{"compound": "BN", "space_group": "F-43m", "system": "O(N)–Si(B), Cs geometry, charge q = 0", "method": "DFT-r2SCAN", "mean distance from O to 2 B neighbours (for the defect's O) [Å]": 1.434, "bond length Si-O (at the defect) [Å]": 1.679, "net spin moment [μB]": 0}